Computed values

| Compound | Case | Theory | Remark | Result |
|---|---|---|---|---|
| amorphous In-Ga-Zn oxide (In:Ga:Zn = 1:4:1) | Ga atom (with a share of the trapped electrons; neighbours O at 1.90, 1.93 and 1.96 Å; nearest metal Ga at 2.42 Å; 1.24 Å from the defect) at an O vacancy (charge 0; the missing O was bonded to 3 Ga; nearest metals Ga at 1.2 Å, Ga at 1.7 Å, Ga at 3.0 Å, Zn at 3.1 Å and Ga at 3.5 Å) | LAK on r2SCAN geometries | such values missed their lab check; a learned potential made the glass; the sign means little, as η is near 1 | quadrupole coupling C_Q of ⁷¹Ga -15.2 MHz; field-gradient asymmetry η 0.97 |
| amorphous In-Ga-O with In:Ga = 1:2 | Ga atom (bonded to 4 O; to 5 O without the defect; 2.13 Å from the defect) at an O vacancy (charge +2; the missing O was bonded to 3 Ga; nearest metals Ga at 2.0 Å, Ga at 2.1 Å, Ga at 2.2 Å, In at 3.2 Å and Ga at 3.7 Å) | LAK on r2SCAN geometries | such values missed their lab check; a learned potential made the glass; includes a lasting rearrangement of the glass | quadrupole coupling C_Q of ⁷¹Ga -19.3 MHz |
| amorphous In-Ga oxide (In:Ga = 1:5) | Ga atom (bonded to 4 O; 2.89 Å from the defect) at interstitial H (charge -1; as a hydroxyl; nearest metals Ga at 2.5 Å, Ga at 2.5 Å, Ga at 2.6 Å, Ga at 2.6 Å and Ga at 2.9 Å) | HSE06 on r2SCAN geometries | such values missed their lab check; a learned potential made the glass; metals trap two of the electrons, and in HSE06 such forms are almost never as stable as charge +1; includes a lasting rearrangement of the glass | quadrupole coupling C_Q of ⁷¹Ga -29.8 MHz |
| a-Ga₂O₃ | Ga atom (bonded to 4 O; to 5 O without the defect; 2.21 Å from the defect) at an O vacancy holding one H (charge -1; as H on metal; the missing O was bonded to 3 Ga; nearest metals Ga at 1.9 Å, Ga at 2.0 Å, Ga at 2.2 Å, Ga at 3.0 Å and Ga at 3.2 Å) | HSE06 on r2SCAN geometries | such values missed their lab check; a learned potential made the glass; metals trap two of the electrons | quadrupole coupling C_Q of ⁷¹Ga 24.8 MHz |
| amorphous Ga-Zn-O with Ga:Zn = 5:1 | Ga atom (with a share of the trapped electrons; neighbours O at 1.90, 1.96 and 1.99 Å; nearest metal Zn at 2.60 Å; 1.54 Å from the defect) at an O vacancy (charge 0; the missing O was bonded to 1 Ga and 2 Zn; nearest metals Ga at 1.5 Å, Zn at 1.6 Å, Zn at 2.5 Å, Ga at 3.2 Å and Ga at 3.5 Å) | LAK on r2SCAN geometries | such values missed their lab check; a learned potential made the glass | quadrupole coupling C_Q of ⁷¹Ga -27.8 MHz; field-gradient asymmetry η 0.05 |
| amorphous Ga-Zn-O with Ga:Zn = 2:1 | Ga atom (bonded to 4 O; 3.06 Å from the defect) at interstitial H (charge +1; as a hydroxyl; nearest metals Ga at 2.2 Å, Ga at 2.4 Å, Ga at 2.6 Å, Ga at 3.1 Å and Zn at 3.3 Å) | r²SCAN | such values missed their lab check; a learned potential made the glass | quadrupole coupling C_Q of ⁷¹Ga -15.5 MHz; field-gradient asymmetry η 0.78 |
| amorphous Ga-Zn-O with Ga:Zn = 1:1 | Ga atom (bonded to 4 O; 2.76 Å from the defect) at an O vacancy holding one H (charge -1; as H on metal; the missing O was bonded to 1 Ga and 3 Zn; nearest metals Ga at 1.8 Å, Zn at 2.6 Å, Zn at 2.6 Å, Zn at 2.7 Å and Ga at 2.8 Å) | HSE06 on r2SCAN geometries | such values missed their lab check; a learned potential made the glass; metals trap two of the electrons; includes a lasting rearrangement of the glass | quadrupole coupling C_Q of ⁷¹Ga 20.1 MHz |
| In-Ga-Zn oxide (amorphous, 2:3:1 metal atomic ratio) | Ga atom (bonded to 4 O; 3.84 Å from the defect) at an O vacancy with one H 3.4 Å away (charge -1; as H on metal; the missing O was bonded to 2 In, 1 Ga and 1 Zn; the metals nearest to the vacant site are In at 1.5 Å, In at 1.8 Å, In at 2.6 Å, In at 2.8 Å and Ga at 3.4 Å) | r²SCAN | such values missed their lab check; a learned potential made the glass; metals trap two of the electrons, and in HSE06 such forms are almost never as stable as charge +1 | quadrupole coupling C_Q of ⁷¹Ga 19.2 MHz; field-gradient asymmetry η 0.40 |